| Formula | Space group | Case | Method | Remark | Result | expt. |
|---|---|---|---|---|---|---|
| Zr$_2$FeLiO$_6$ | R3 | - | DFT (r2SCAN) | - | enthalpy of formation -2.88 eV/atom | - |
| ScGaN2 | P4/nmm | - | DFT (LDA) | - | computed lowest direct band-gap energy E$_{dir}$ 0.254 eV | - |
| Hf2TiRh | P4/mmm | - | DFT-PBEsol | - | D(E) averaged from about 0.2 eV below to about 0.2 eV above E$_F$ 1.256 states/eV per atom; mean Fermi speed 2.732 10⁵ m/s; Voigt–Reuss–Hill shear modulus 57.09 GPa; modulus of elasticity (Hill average) 151.5 GPa; elastic tensor component C$_{11}$ 210.5 GPa; elastic tensor component C$_{12}$ 122.8 GPa | - |
| ordered Cs$_{0.5}$Rb$_{0.5}$HS | Pm | - | EV93 | doubtful | hole effective mass (harmonic mean over directions) 1.431 m_0 | - |
| ordered MoS$_{0.4}$Se$_{1.2}$Te$_{0.4}$ | P3m1 | fixed Hf$_5$S$_2$Se$_6$Te$_2$ cell | DFT (LDA) | - | computed bandgap energy 0.00 eV | - |
| WOI$_4$ | P$\bar{1}$ | - | MVS | doubtful: so small a gap may close between the k-points | computed bandgap energy 0.06 eV | - |
| Ir$_3$Rb$_2$CsS$_6$ | Cm | under biaxial strain of -2% in the (001) plane | hybrid DFT (HSE06) | - | distance from Ir to its farthest first-shell neighbor 2.400 Å; strain along the (001) plane normal 1.477 % | - |
| ordered AlSnSe$_{1.5}$S$_{0.5}$ | Fmm2 | -1.5% uniaxial deformation along [010] | HISS | - | computed bandgap energy 0.00 eV | - |
| ordered Zr$_{0.5}$Ti$_{0.5}$Mn$_2$ | F$\bar{4}$3m | - | DFT-PBEsol | - | crystallographic density D$_x$ 7.602 g/cc; nearest-neighbor distance averaged over all atoms 2.534 Å; a-axis length 6.794 Å; average Zr-site bond length (16 nearest neighbors) 2.849 Å | - |
| ordered Mg$_{0.2}$Zn$_{0.8}$S$_{0.6}$Te$_{0.4}$ | R3m | - | DFT (r2SCAN) | - | enthalpy of formation -0.81 eV/atom | - |
| ScNb2Si | P4/mmm | - | HISS | - | computed bandgap energy 0.00 eV | - |
| CuBa$_2$O$_3$ | Immm | under biaxial strain of +1.5% in the (001) plane, other dimensions fixed | OFR2 | - | D(E) averaged from about 0.2 eV below to about 0.2 eV above E$_F$ 0.118 states/eV per atom | - |
| SnPt$_2$Sc | P4/mmm | - | SCAN | - | D(E) averaged from about 0.2 eV below to about 0.2 eV above E$_F$ 0.471 states/eV per atom; mean Fermi speed 5.900 10⁵ m/s | - |
| ordered Mg$_{0.5}$Hg$_{0.25}$Zn$_{0.25}$Te$_{0.5}$S$_{0.5}$ | Fmm2 | - | hybrid DFT (HSE06) | doubtful: it includes the strain energy of another functional's geometry | mixing enthalpy with respect to I$\bar{4}$2m Mg$_2$HgZnS$_4$ and I$\bar{4}$2m Mg$_2$HgZnTe$_4$ 42.94 meV/atom | - |
| AuIn5S4Se4 | P-42m | - | DFT-PBEsol | - | elastic tensor component C$_{44}$ 18.29 GPa; isotropic Poisson ratio (VRH) 0.304; isotropic aggregate V$_P$ 2.999 km/s; polycrystalline shear wave velocity 1.590 km/s; θ$_D$^el 178.1 K | - |
| ordered In$_{0.4}$Ga$_{0.4}$Al$_{0.2}$As$_{0.6}$P$_{0.4}$ | Cm | - | r2SCAN+D3(BJ) | - | enthalpy of formation -0.45 eV/atom | - |
| MnCo2Ge | Fm-3m | - | optB88-vdW+SOC | - | D(E) averaged from about 0.2 eV below to about 0.2 eV above E$_F$ 0.306 states/eV per atom; largest local magnetic moment (spin contribution) 2.996 Bohr magnetons; maximum on-site orbital magnetic moment (absolute value) 0.029 Bohr magnetons | ordered moment 3.6 μB (L21, for Mn) |
| Mg2ZnS2Se | Cmc21 | - | PET-OMAD-S+D3(BJ) (machine-learned potential) | - | Voigt–Reuss–Hill shear modulus 17.75 GPa; modulus of elasticity (Hill average) 48.55 GPa; isotropic Poisson ratio (VRH) 0.368; isotropic aggregate V$_P$ 5.107 km/s; polycrystalline shear wave velocity 2.334 km/s; θ$_D$^el 280.2 K | - |
| Ca$_4$Sr$_2$TeSe$_5$ | C2 | - | DFT-PBEsol | doubtful | electron band mass 0.37 m_0 | - |
| ordered Ba$_{0.5}$Ca$_{0.5}$ZnGe | P$\bar{3}$m1 | - | DFT (r2SCAN) | - | enthalpy of formation -0.61 eV/atom | - |
| ordered BaI$_{1.5}$Br$_{0.5}$ | P$\bar{4}$m2 | - | r2SCAN+D3(BJ) | - | enthalpy of formation -2.41 eV/atom | - |
| Ga2SnS | I-42d | - | TM | - | hole effective mass (harmonic mean over directions) 0.140 m_0 | - |
| Cu$_3$PSe$_4$ | P$\bar{4}$3m | - | PET-OMat-S (machine-learned potential) | - | frequency of the lowest Γ-point optical mode (negative values denote imaginary frequencies) 68.62 1/cm; orientation-averaged phonon thermal conductivity at 300 K 4.009 W m⁻¹ K⁻¹; mean phonon thermal conductivity κ$_{ph}$ at 300 K, excluding phonon-isotope scattering 4.049 W m⁻¹ K⁻¹ | - |
| NbHfC$_2$ | R$\bar{3}$m | - | MGGAC | - | D(E) averaged from about 0.2 eV below to about 0.2 eV above E$_F$ 0.300 states/eV per atom; mean Fermi speed 6.803 10⁵ m/s | - |
| SrClBr | P4/nmm | - | DFT (r2SCAN) | - | frequency of the lowest Γ-point optical mode (negative values denote imaginary frequencies) 49.16 1/cm; orientation-averaged phonon thermal conductivity at 300 K 1.529 W m⁻¹ K⁻¹; κ$_{lat}$ ⊥ c at 300 K 1.598 W m⁻¹ K⁻¹; lattice contribution to the c-axis thermal conductivity at 300 K 1.391 W m⁻¹ K⁻¹; mean phonon thermal conductivity κ$_{ph}$ at 300 K, excluding phonon-isotope scattering 1.532 W m⁻¹ K⁻¹ | - |
| BiMgBaF | P4/nmm | under biaxial strain of +1% in the (001) plane | r2SCAN+D3(BJ) | - | static relative permittivity 15.3 | - |
| 2H-CuYO$_2$ | P6$_3$/mmc | [0001] axis strained by +1.6%, remaining dimensions unchanged | r2SCAN+D3(BJ)-ATM | - | frequency of the lowest Γ-point optical mode (negative values denote imaginary frequencies) 44.05 1/cm; mean clamped-ion dielectric constant 4.611; mean long-wavelength refractive index 2.147; birefringence (n$_e$ − n$_o$) -0.143 | - |
| CuMnP$_4$ | P2/m | - | AM05 | - | D(E) averaged from about 0.2 eV below to about 0.2 eV above E$_F$ 0.371 states/eV per atom | - |
| Sc3Pd2Zn3Si | P-62m | - | DFT (LDA) | - | enthalpy of formation -0.67 eV/atom | - |
| Zr2PdPt3Al2 | P3m1 | - | optB86b-vdW | - | volume 17.1 Å^3/atom | - |
| In4Al3P4Bi3 | R3m | - | PET-MAD-S 1.6 (machine-learned potential) | - | enthalpy of formation -0.21 eV/atom | - |
| GaMn$_5$ | Cmmm | - | DFT-PBEsol | - | frequency of the lowest Γ-point optical mode (negative values denote imaginary frequencies) 180.1 1/cm | - |